Computed values

Task: estimate the DFT-r2SCAN result for Cs3LiVS5 (P-1).
Answer: E_form -1.35 eV/atom

Task: estimate the DFT-r2SCAN result for Ti3Fe3Si2B (P-62m).
Answer: E_form -0.62 eV/atom

Q: What does r2SCAN+rVV10 give for LiPd2AlO6 (C2/m)?
A: The E_form is -1.47 eV/atom.

Task: estimate the DFT-r2SCAN result for LiLuTi2O6 (R3).
Answer: E_form -3.34 eV/atom